First-principles data

crystal, symmetry, case, functional, remark, result
Mo₄Se₅Te₃, Pm, -1.5% biaxial strain in the (001) plane, PBE+D3(BJ), doubtful, mean electronic relative permittivity 15.86; long-wavelength refractive index (mean over directions) 3.982
Na₂WO₄, Cmcm, -, r²SCAN, -, electron effective mass 0.67 electron masses